First-principles data

We ran DFT-PBEsol on a (100)-oriented surface of MoPt<sub>4</sub>Rh<sub>4</sub> in I4/mmm (film thickness 4.1 Å) and found that its density of states within about 0.2 eV of the Fermi level is 1.917 states/eV per atom.
We ran DFT-r2SCAN on In<sub>5</sub>Se<sub>6</sub>Sn in Cm (middle pair) and found that its lattice constant a is 10.93 Å, its lattice constant b is 8.292 Å, its lattice constant c is 15.05 Å and its shortest distance between the two Sn atoms is 4.146 Å.
We ran DFT-r2SCAN on Mn3GeC in I4/mcm and found that its density of states within about 0.4 eV of the Fermi level is 0.473 states/eV per atom, its spin polarisation near the Fermi level is -8.22 % and its largest spin moment on one atom is 3.363 μB.
We ran rVV10 on AgBSe<sub>2</sub> in P-1 and found that its volume is 24.6 Å³ per atom.